Calculated properties

With HSE06-D3(BJ)//r2SCAN+rVV10, we obtain for the reaction O-H* + Ru(tmm)(CO)3 → O-Ru(CO)3(tmm·H)* (Ru(tmm)(CO)3 = tricarbonyl(trimethylenemethane)ruthenium) at a full inhibitor layer of butyl(dimethylamino)dimethylsilane (bound by SiMe2(nBu)(NMe2) + H* → SiC6H15* + C2H7N; 2.1 per nm²), less one molecule per cell, on a-SiO2 with an OH site density of 4.1 sites/nm² (1.45 nm² periodic slab model) (remark: not checked against measurements; from a constrained structure, not a true saddle; one patch of a glass that a learned potential made; the slab has a lower form) a transition-state energy relative to the separated reactants of 0.71 eV, an E_a from the adsorbed state of 1.44 eV and a ΔE_TS = E_TS(with inhibitor) − E_TS(without inhibitor), best site on each surface of 0.59 eV.